Crystal; Space group; System; Theory; Remark; Result
a-InGaZnO (In:Ga:Zn = 10:1:1); -; "O atom (bonded to 3 In; 3.59 Å from the defect) at an O vacancy (charge 0; the missing O was bonded to 3 In; nearest metals In at 1.3 Å, In at 1.9 Å, In at 2.5 Å, In at 3.6 Å and In at 3.6 Å)"; LAK on r²SCAN geometries; "such values missed their lab check; a learned potential made the glass; includes a lasting rearrangement of the glass"; quadrupole coupling C_Q of ¹⁷O 4.37 MHz
tetragonal Al3Zr; No. 139; point defect Al_i, Al-Al split interstitial at an Al site, axis close to ⟨001⟩, Al3Zr-type (D0_23) structure; PBEsol + dilute-defect thermodynamics; not checked against measurements; "effective (Arrhenius) formation energy at 300 °C (stoichiometric crystal) 2.36 eV; effective (Arrhenius) formation energy at 300 °C (0.2 at.% excess Al) 1.89 eV; effective (Arrhenius) formation energy at 300 °C (0.2 at.% excess Zr) 2.76 eV"
gaseous AsOF⁺; -; doublet, cation of: fluorooxoarsenic; ωB97X-D3(BJ); -; "Hirshfeld charge on the As atom 1.01 e; Hirshfeld charge on the O atom 0.04 e; Hirshfeld charge on the F atom -0.05 e; Hirshfeld spin population on the As atom 0.03; Hirshfeld spin population on the O atom 0.93; Hirshfeld spin population on the F atom 0.04"
interstitial H near the Si4O5N2/Si(001) interface; -; bonded to 1 N (charge +1) or 1 Si (charge -1), 0.9 Å into Si from interface 2; HSE06; "one site in one model; a metastable level; its depth differs with its charge; this method missed its lab check"; "transition level above valence band of Si (0/-1) 0.67 eV; transition level below conduction band of Si (0/-1) 0.46 eV; transition level above valence band of amorphous Si4O5N2 (0/-1) 2.88 eV; transition level below conduction band of amorphous Si4O5N2 (0/-1) 3.13 eV"
interstitial N inside the layer in free-standing monolayer 2H-MoSe2; -; -; rev-vdW-DF2; "the same atoms are lower as another defect; not checked against measurements"; formation energy when neutral (from N2 gas) 2.72 eV
gaseous GaMe3(AsH3); -; name: (arsine)trimethylgallium; PBE0-D3(BJ)//ωB97X-D3(BJ); "not checked against measurements; the ion is at best metastable"; anion vertical detachment energy 1.50 eV
AlF3* → AlF2* + F* on Al/Co-terminated CoAl(110); -; -; rev-vdW-DF2; this method missed its lab check; "activation barrier from the adsorbed reactant 0.64 eV; energy of the transition state relative to the gas-phase reactant -1.21 eV"
regular Al-O bond near the a-Al2O3/a-SiO2 interface; -; 0.6 Å into the amorphous Al2O3 from interface 1, total charge 0, reaction: Al-O + H2O → Al-OH + H-O; HISS; "one path at one site in one model; the bonds that change differ from those named; an end point may not be fully relaxed; more than one step, with one saddle converged; not checked against measurements"; energy of the transition state relative to the neutral site alone and H2O in the gas 0.12 eV